First-principles data

[GGA-PBEsol] SnSSe, sheet (remark: without LO-TO splitting): highest Γ-point phonon frequency = 326 cm-1
[rev-vdW-DF2] SnPtS4 [P-3m1]: unit cell dimension a = 3.628 Å, unit-cell edge length c = 10.89 Å, density = 5.914 g/cm³, nearest-neighbor distance averaged over all atoms = 2.496 Å